Simulation summary

Formula & Space group & Case & Functional & Remark & Result \\
\hline
AB-type thermal ALD of NiSi on the Ni/Si-terminated (111) face of NiSi (A = CpNi(allyl), B = Si$_{2}$H$_{6}$) & - & doses: 10 Pa for 2 s then 100 Pa for 10 s, with 5 s purges & a mean-field microkinetic model on optB88-vdW//rev-vdW-DF2 (worse than guessing on published processes) & this model missed its lab check; the model has no sink for the precursor's carbon, so any that stays limits growth; no growth of NiSi, with solid C favoured; that may be false, as this functional puts deposition too far uphill & net Ni growth per cycle at 200 °C 0.0096 atoms/nm²; net Si growth per cycle at 200 °C 0.019 atoms/nm²; net Ni growth per cycle at 300 °C 0.021 atoms/nm²; net Si growth per cycle at 300 °C 0.042 atoms/nm² \\
clean (111) surface of platinum & - & band of the antisymmetric Ru-O stretch of O bonded to Pt and Ru (one mode per cell) at the reacting site after the step RuO4 → RuO3* + O*, 1.1 nm² cell & rev-vdW-DF2 & not checked against measurements; the product may have lower forms & out-of-plane IR intensity per cell 0.0 km/mol \\
zinc-blende AlP & F-43m & interstitial Pd & DD-RSH-CAM & a lower state may be missing; a charge may not be stable; this method missed its lab check on levels & full width at half maximum of the emission band at 300 K for electron capture at charge +1 0.28 eV \\
amorphous In-Ga oxide (In:Ga = 2:1) & - & In atom (neighbours O at 2.12, 2.12, 2.17, 2.18 and 2.44 Å; H at 1.93 Å; nearest metal Ga at 3.06 Å; 1.93 Å from the defect) at interstitial H (charge -1; as H on metal; nearest metals In at 1.9 Å, In at 1.9 Å, Ga at 2.3 Å, In at 3.2 Å and Ga at 3.3 Å) & HSE06 on r²SCAN geometries & such values missed their lab check, which had only other elements; a learned potential made the glass; usually not the lowest form at this charge & ¹¹⁵In quadrupole coupling C_Q (eQV_zz/h) 217 MHz; asymmetry parameter η of the electric field gradient tensor 0.73 \\
amorphous In-Ga-Zn-O (In:Ga:Zn = 3:1:2) & - & Zn atom (bonded to 4 O; 3.74 Å from the defect) at an O vacancy with one H 2.1 Å away (charge -1; as H on metal; the missing O was bonded to 3 In; the metals nearest to the vacant site are In at 1.8 Å, In at 2.1 Å, In at 2.5 Å, In at 3.7 Å and In at 3.7 Å) & DFT (r2SCAN) & not checked against measurements; a learned potential made the glass; the structure isn't a minimum in HSE06; it may ionize in a larger cell; metals trap two of the electrons, and in HSE06 such forms are almost never as stable as charge +1; without the cell's charged background, about 0.2 eV higher per unit of positive charge; with the core hole its sign may differ & initial-state Zn 1s core-level shift (CLS) from the mean Zn binding energy in the defect-free film 0.05 eV; change in the atom's initial-state Zn 1s binding energy on introducing the defect -0.16 eV \\
antipolar orthorhombic Pbca HfO$_{2}$ with a scandium cation fraction of 6.25% and a compensating oxygen-vacancy concentration of 1.56% of O sites & - & clamped to the polar phase's (111) plane at +3% biaxial strain, in its own lowest orientation, one quasi-random Hf30Sc2O63 cell & r²SCAN+rVV10 & not checked against measurements & calculated E$_{g}$ (counting any defect levels) 3.94 eV \\
surface reaction MoO$_{2}$Br$_{2}$_ad → MoO$_{2}$Br_ad + Br_ad on Si-terminated MoSi$_{2}$(112) (tetragonal phase) in the presence of 12.1 coadsorbed O per nm² & - & 1.24 nm² cell & harmonic transition-state theory on optB88-vdW//rev-vdW-DF2 & the same calculation in rev-vdW-DF2 missed its lab check on clean surfaces' barriers; the surface itself rearranges; the layer rearranges into a higher form than its reference, and a lower one may exist; the layer has a lower arrangement that the search missed; may include a further rebuilding of the surface & log10 of the reverse rate coefficient in s⁻¹ per surface site at 300 °C, for unit coverages of the reacting species -10.7 \\
Si$_{3}$N$_{4}$/Al$_{0.25}$Ga$_{0.75}$N (polar faces) & - & Si atom (bonded to 3 N at 1.71 to 1.79 Å and 1 Se at 2.27 Å; bonded to the added Se; 2.1 Å into the amorphous Si3N4 from the interface at the metal face (0001) of Al0.25Ga0.75N) at an N dangling bond (backed by two Si and one Al) with Se in place of the N (charge 0; 1.4 Å into the amorphous Si3N4 from the interface at the metal face (0001) of Al0.25Ga0.75N) in a stack & PBEsol ΔSCF on HSE06 geometries & atoms' shifts narrowly missed their lab check; one small model of the interface; the frozen core made Si's shifts 12% too large in test molecules & defect-induced shift in the Si 2p binding energy of the same atom -0.37 eV; initial-state term of ΔE$_{B}$(Si 2p) relative to the same atom in the defect-free model -0.12 eV; final-state component of the Si 2p CLS vs. the same atom in the defect-free cell -0.25 eV \\
amorphous gallium zinc oxide with an atomic Ga:Zn ratio of 5:1 & - & O atom (bonded to 2 Ga and 1 Zn; 2.65 Å from the defect) at an O vacancy holding two H (charge +2; as one H on metal and a hydroxyl; the missing O was bonded to 2 Ga and 1 Zn; nearest metals Ga at 1.8 Å, Ga at 2.1 Å, Zn at 2.5 Å, Ga at 2.9 Å and Ga at 3.1 Å) & HSE06 on r²SCAN geometries & such values missed their lab check; a learned potential made the glass & ¹⁷O quadrupolar coupling constant C_Q 5.11 MHz \\
monoclinic ZrO2 & P21/c & Nb on Zr's site next to interstitial O, charge -2, spin 1/2, about C1 symmetry, nucleus: Zr with 8 O at 2.08 to 2.52 Å, 3.39 Å from the atom with the most spin & hybrid DFT (HSE06) & - & net spin within the atom's Voronoi cell 0.004 electrons; N$_{s}$↑ − N$_{s}$↓ in the atom's PAW sphere 0.002 electrons; d contribution to the site's PAW-sphere spin magnetisation 0.003 electrons \\
gallium nitride (GaN) & - & interstitial lithium atom adjacent to boron at the gallium position, charge +1, atom: B with 4 N at 1.58 to 1.78 Å and 1 Li at 2.11 Å, part of the defect & PBEsol ΔSCF on r²SCAN geometries & such values missed their lab check, which had only other elements & B 1s core-level binding energy shift relative to substitutional B on the Ga site in charge state 0 0.57 eV \\
single N atom inserted into amorphous Ru$_{80}$P$_{20}$ & - & mean over cells, no tunneling & PBEsol + harmonic transition-state theory on rescaled r²SCAN geometries and vibrations & not checked against measurements; for H in metallic glasses such barriers are mostly above the measured ones; a learned potential made the glass; may be off by several orders of magnitude & diffusion coefficient at 25 °C as log₁₀(D/(m²/s)) -29.8; diffusion coefficient at 100 °C as log₁₀(D/(m²/s)) -25.1; diffusion coefficient at 400 °C as log₁₀(D/(m²/s)) -16.9 \\
hafnon (hafnium silicate) & - & scandium at the hafnium position, net spin 2 μB at charge +1 and 1 μB at charge 0 & hybrid DFT (HSE06) & the same atoms are lower as another defect; such energies were too low in their lab check & vertical emission energy for radiative capture of an electron by the defect in charge state +1 5.90 eV; Franck-Condon photoionization energy for hole release from charge +1 1.34 eV \\
gaseous CrO2Cl2 & - & name: dichlorodioxochromium & binary-encounter-Bethe (BEB) theory on G0W0 levels//ωB97X-D3(BJ) & not checked against measurements & total electron-impact ionization cross section Q$_{ion}$(200 eV) 10.2 Å²; total electron-impact ionization cross section Q$_{ion}$(500 eV) 6.24 Å²; total electron-impact ionization cross section Q$_{ion}$(1000 eV) 3.86 Å² \\
wurtzite AlN with Nd on 4.17% of the cation sites & - & stress-free, one quasi-random Al46Nd2N48 cell, uniform polarization reversal through the layered hexagonal structure & r²SCAN+rVV10 & - & mean anion–cation relative displacement 1.186 Å; path-averaged effective charge of an anion -2.97 e \\
indium gallium zinc oxide (ZnInGaO$_{4}$) & R3m & lithium at the zinc position, ordered model, charge -1, no free-carrier scattering, 1e20 defects/cm³ & r²SCAN + T-matrix and Boltzmann transport & this method missed its lab check on dopants that give free carriers; the defect's scattering is probably a little low; the real, disordered material conducts heat much less well & lattice thermal conductivity along the c axis at 300 K 16.2 W/m-K \\